[RPBE//rev-vdW-DF2] decomposition of surface-bound HCOOH to surface-bound CHOH and O on Rh(111) with 3.0 coadsorbed CH2CHCH2 per nm², surface cell area 1.01 nm²: reverse activation barrier from the separately adsorbed products = 0.67 eV, energy of the transition state relative to the gas-phase reactant = 1.59 eV, energy of the transition state less that on the clean surface, both relative to the gas = 0.39 eV
[r2SCAN] wurtzite AlN with Hf on 18.8% of the cation sites and compensating vacancies on 6.25% of the cation sites, stress-free, one quasi-random Al36Hf9N48 cell, uniform polarization reversal through the layered hexagonal structure (remark: not checked against measurements): switching barrier = 105.6 meV per formula unit, energy of the reversed state relative to the start, with the dopants left in place = 10.6 meV per formula unit, spontaneous polarization (half the charge switched along c) = 111.5 μC/cm²
[r2SCAN] diffusion of the Cu vacancy along the coincidence interface of Al-terminated θ-CuAl2(001) with TiN(001), lattices matched 1:4 by surface cells, in-plane rotation 0°, TiN lattice strained to fit by 0.3% and 0.3% (remark: this method missed its lab check; an idealized interface): segregation energy from the same defect in bulk CuAl2 (negative if bound) = 0.06 eV
[HSE06 on r2SCAN+rVV10 geometries] a free-standing (100) film of 6 cation layers cut from polar orthorhombic (Pca21) Hf0.5Zr0.5O2, polar axis c, Hf and Zr in alternate planes, with 1 × (O replaced by 2 F) on each face per 26 Å² cell (remark: this method missed its lab check; the k-mesh can miss a band edge): ionisation energy (from the bulk band edge, polarization's positive face) = 8.91 eV, ionisation energy (from the bulk band edge, polarization's negative face) = 9.11 eV
[rev-vdW-DF2] an adatom of H on free-standing monolayer WS2 (2H) under 2% biaxial compression (remark: such values missed their lab check): transition level above valence band (0/-1) = 1.59 eV, transition level below conduction band (0/-1) = 0.28 eV, transition level relative to the vacuum level (0/-1) = -4.25 eV
[RPBE//rev-vdW-DF2] the reaction Si2H6* → SiH3SiH2* + H* on Si-terminated C54-TiSi2(111) precovered with 8.8 Si per nm², 1.36 nm² cell (remark: not checked against measurements): reaction energy (each species adsorbed separately) = -0.55 eV
[r2SCAN+rVV10] cluster of 5 Mo atoms on Pt(111), energetically best arrangement flat on the substrate (remark: the program warned about an electronic state): shortest Mo-Mo distance within the cluster = 2.37 Å, shortest distance to a surface Pt atom = 2.53 Å, net Bader charge on the cluster = 2.70 e, net Hirshfeld spin moment on the cluster = 0.5 μB, adhesion energy against the free cluster frozen in this shape (positive if bound) = 16.82 eV
[LAK on r2SCAN geometries] amorphous mixed oxide of indium, gallium and zinc in the atomic proportions 5:1:3, O atom (of a hydroxyl; neighbours Zn at 2.01 Å (which has 4 O), In at 2.17 Å (5 O), In at 2.30 Å (6 O); H at 1.002 Å; 1.0 Å from the defect) at interstitial H (charge +1; as a hydroxyl; nearest metals Zn at 2.2 Å, Ga at 2.5 Å, In at 2.7 Å, In at 2.7 Å and In at 2.7 Å) (remark: such values missed their lab check; a learned potential made the glass; the structure isn't a minimum in HSE06): quadrupole coupling C_Q of ¹⁷O = -4.25 MHz, field-gradient asymmetry η = 0.67
[RPBE//rev-vdW-DF2] dissociation of adsorbed CH3OH into adsorbed CH3O and H on the Al/Ir-terminated IrAl(110) surface (remark: not checked against measurements): reaction energy (each species adsorbed separately) = -0.41 eV
[ωB97M-V/SMD//B3LYP-D4] aqueous cleavage of the B-O bond of B(OH)2-OSi(OH)3 (a cluster model of borosilicate glass) by NH2OH (by its O), associative pathway, 3 additional explicit waters, etchant concentration 1 mol/L (remark: this method missed its lab check): electronic energy of the product complex relative to the separated reactants = -62.0 kJ/mol
[ωB97M-V//ωB97X-D3(BJ)] gaseous Ru(Me-amd), name: (N,N'-dimethylacetamidinato)ruthenium (remark: a ground state's spin is unsure): ground-state spin multiplicity = 4
[optB88-vdW//PBE0-D3(BJ)] gas-phase reaction AlH2(CH3) → AlH(CH3) + H (remark: not checked against measurements): reaction enthalpy at 298 K = 345.7 kJ/mol